First-principles data

At the MEAM (force field) level, L12 VPd3 (+0.8% biaxial strain in the (111) plane) (remark: not the ground state) shows a lowest optical phonon at the zone centre (negative if imaginary) of 139.1 cm⁻¹.

At the PBEsol level, BaIrRhB2 (space group I-4m2) shows an elastic constant C33 of 129.8 GPa, an elastic constant C44 of 30.59 GPa, a Drude plasma energy (mean over directions) of 2.935 eV, a Drude plasma energy (in the basal plane) of 3.126 eV, a Drude plasma energy (along c) of 2.510 eV and a resistivity times mean free path, ρλ (mean over directions) of 29.11 10⁻¹⁶ Ω m².

At the PBEsol level, MgGa2Se4 (space group P-42m) (remark: doubtful) shows a static dielectric constant of 10.1.

According to r²SCAN, NaHg2AlS4 (space group I-42m) has a theoretical band gap of 1.33 eV.

According to r2SCAN+rVV10, Nb6Cr (space group C2/m) (+1% uniaxial strain along [100]) has a volume of 17.0 Å³ per atom.

According to MS-B86bl, TiPd2Sb (space group P4/mmm) has a density of states within about 0.2 eV of the Fermi level of 0.514 states/eV per atom and a mean Fermi velocity of 3.494 10⁵ m/s.

At the PBEsol level, CaCo2Si2 (space group I4/mmm) (+3% uniaxial strain along [110]) shows a density of states within about 0.2 eV of the Fermi level of 0.504 states/eV per atom, an energy relative to the unstrained cell of 9.316 meV/atom and a uniaxial stress, positive in tension of 6.407 GPa.

At the r²SCAN level, HfSiO4 (space group P63mc) (on the lattice of TiSiO4) shows a lowest optical phonon at the zone centre (negative if imaginary) of -216.3 cm⁻¹.

At the HISS+SOC level, La2Rh3Au (space group R-3m) shows a volume of 19.2 Å³ per atom.

According to PET-MAD-S 1.6 (machine-learned potential), Rh6Al2B (space group Fm-3m) has a formation energy of -0.61 eV per atom.

According to r²SCAN, Sn2SiC (space group P3m1) (remark: doubtful) has a density of states within about 0.2 eV of the Fermi level of 0.390 states/eV per atom.

At the PBEsol level, AgCuHgGeSe4 (space group I-4) shows a volume of 24.2 Å³ per atom.

According to vdW-DF2, B4N3P (space group Cm) (-0.5% biaxial strain in the (001) plane) has a theoretical band gap of 1.63 eV.

According to PBEsol, Na2RuI6 (space group R-3) has a net magnetic moment of 0.22 μB per atom.

According to HSE06, TaNbBi2O10 (space group Amm2) has a theoretical band gap of 3.10 eV.

According to HSE06+D3(BJ), Hf2ZrS2Te2Se2 (space group C2/m) has a density of states within about 0.4 eV of the Fermi level of 0.105 states/eV per atom.

According to HISS, IrRuSi2 (space group Pmn21) has a density of states within about 0.2 eV of the Fermi level of 0.141 states/eV per atom.

According to revTPSS, Mg2ZrIn (space group P4/mmm) has a density of states within about 0.2 eV of the Fermi level of 0.580 states/eV per atom.

According to rVV10, IO2F (space group Cc) has a theoretical band gap of 2.55 eV.

According to PET-MAD-S 1.6 (machine-learned potential), CsAgSnCl6 (space group P312) (+2.25% shear strain between [11-20] and [1-100]) has an energy relative to the unstrained cell of 0.168 meV/atom and a shear stress of 0.079 GPa.

According to r²SCAN, TiSiC2 (space group P-4m2) (+2.4% uniaxial strain along [100]) has a volume of 11.9 Å³ per atom.

According to PBEsol, hexagonal Pd2Ge has a resistivity from phonons at 300 K (in the basal plane) of 18.67 μΩ cm, a resistivity from phonons at 300 K (along c) of 13.43 μΩ cm, an electron-phonon coupling constant λ of 0.291 and an electrons' mean free path at 300 K of 10.98 nm.

According to PET-MAD-S 1.6 (machine-learned potential), TiIrZnAl (space group F-43m) has a formation energy of -0.65 eV per atom.

At the OFR2 level, TiRuZnSn (space group I-4m2) shows a formation energy of -0.24 eV per atom.

According to HSE06, Sr2RhZn (space group R3m) has a formation energy of -0.39 eV per atom.

According to vdW-DF3-opt1, Cu3PTe4 (space group P-43m) has a density of states within about 0.2 eV of the Fermi level of 0.418 states/eV per atom.

At the PBEsol level, NaScPb2O6 (space group R3) (+1% biaxial strain in the (10-10) plane, other dimensions held) (remark: without LO-TO splitting) shows a highest zone-center phonon frequency of 550 cm⁻¹.

At the HSE06 level, GaNbO4 (space group I-4) shows a theoretical smallest direct gap of 6.591 eV.

According to PBEsol, LiRuAs (space group P-62m) has a density of states within about 0.2 eV of the Fermi level of 0.324 states/eV per atom, a shear modulus (Hill average) of 52.41 GPa, a Young's modulus (Hill average) of 138.1 GPa, an elastic constant C11 of 261.6 GPa, an elastic constant C12 of 116.1 GPa and an elastic constant C13 of 110.7 GPa.

At the HSE06 level, CsNaSe (space group P42/mmc) shows a mean electron effective mass of 0.32 electron masses.

According to HSE06, RbLi2YCl6 (space group R-3) has a theoretical band gap of 6.75 eV.

According to PBEsol, Rh2AgIn3 (space group P4/mmm) (remark: without LO-TO splitting) has a highest zone-center phonon frequency of 179 cm⁻¹.